Task: estimate the r²SCAN result for NbPd [Pmma, No. 51].
Answer: density of states N(E) averaged over approximately EF ± 0.2 eV 0.907 states/eV per atom, Fermi velocity averaged over the Fermi surface 3.921 10⁵ m/s, shear modulus (VRH average) 37.50 GPa, modulus of elasticity (Hill average) 106.0 GPa, Voigt-Reuss-Hill Poisson ratio ν_VRH 0.414 and polycrystalline longitudinal sound velocity 4.987 km/s

Task: estimate the GGA-PBEsol result for PbSiGe2 [C2/m] (+3% uniaxial strain along [010]).
Answer: density of states N(E) averaged over approximately EF ± 0.2 eV 0.080 states/eV per atom, ΔE vs. the undeformed cell 5.458 meV atom⁻¹ and uniaxial stress (tension positive) 2.195 GPa